{"compound": "InNi4", "space_group": "I4/m", "method": "r²SCAN", "E_f [eV per atom]": 0.00}
{"compound": "SrAu2Ge", "space_group": "Cmcm", "method": "r²SCAN", "density of states at the Fermi level with spin-orbit coupling [per eV per atom]": 0.35}
{"compound": "CF2Y2", "space_group": "P-3m1", "method": "r²SCAN", "ab-plane hole mass [m0]": 1.8, "m*h,∥c [m0]": 20}
{"compound": "Ge2HfTaV2", "space_group": "P4mm", "method": "r²SCAN", "volume per atom [Å^3/atom]": 15.8}
{"compound": "CaPtY", "space_group": "Pnma", "method": "r²SCAN", "volume per atom [Å^3/atom]": 26.1}
{"compound": "LaOSe", "space_group": "Cmce", "method": "r²SCAN shifted to the HSE06 gap", "long-wavelength index of refraction": 2.53, "ε∞": 6.40, "RI at 589 nm": 2.78, "Δn (long-wavelength limit)": 0.431, "Δn at 589 nm": 0.665, "direct absorption edge (α = 1 μm⁻¹) [eV]": 2.31}
{"compound": "BaBi2CoO10P2", "space_group": "P21/c", "method": "r²SCAN+U shifted to the HSE06 gap", "refractive index at 589 nm at 9° to the c axis": 1.94, "refractive index at 589 nm nearly normal to the bc plane": 2.00, "real part of the refractive index for E ∥ b at 589 nm": 2.01}
{"compound": "CsRbV2Br8", "space_group": "R-3", "method": "r²SCAN+U+rVV10", "magnetic moment [μB/atom]": 0.33}
{"compound": "Ti3PtO", "space_group": "I4/mcm", "method": "r²SCAN", "real permittivity ε′ at 633 nm": -2.0, "imaginary part of the relative permittivity at 633 nm": 17}
{"compound": "MnP-type PW", "space_group": "Pnma", "method": "r²SCAN", "per-atom electron population of the occupied W(5d) states": 5.2, "centre of gravity of the occupied W 5d states with respect to the Fermi energy [eV]": -3.67, "per-atom electron population of the occupied P(3p) states": 3.5, "centre of gravity of the occupied P 3p states with respect to the Fermi energy [eV]": -5.29}
{"compound": "O12PoTl6", "space_group": "R-3", "method": "r²SCAN", "real permittivity ε′ at 633 nm": 6.5, "imaginary part of the relative permittivity at 633 nm": 2.7}
{"compound": "B2BrCeO4", "space_group": "P-1", "method": "r²SCAN+U", "average atomic basin volume of cerium from Bader analysis [Å³]": 18.1, "average atomic basin volume of boron from Bader analysis [Å³]": 1.5, "average atomic basin volume of oxygen from Bader analysis [Å³]": 14.1, "average atomic basin volume of bromine from Bader analysis [Å³]": 33.8}
{"compound": "La2LiO6Tc", "space_group": "P21/c", "method": "r²SCAN", "site-projected magnetic moment of Tc [μ_B]": 1.06}
{"compound": "AsS2Sb2", "space_group": "C2/m", "method": "HSE", "theoretical energy gap [eV]": 0.64}
{"compound": "HoMgSn", "space_group": "I4/mmm", "method": "r²SCAN", "average imaginary part of the interband relative permittivity (800–2500 nm)": 23}
{"compound": "La2Sb4Sn", "space_group": "P-4m2", "method": "r²SCAN+rVV10", "bare intraband plasma frequency ħω_p [eV]": 3.41, "unscreened plasma energy (minimum over polarisation directions) [eV]": 1.84, "lowest-energy plasmon [eV]": 14.25, "absorptance averaged over the solar spectrum in the opaque limit [%]": 47, "VLT (10 nm film) [%]": 30, "hyperbolic bandwidth [eV]": 0.32}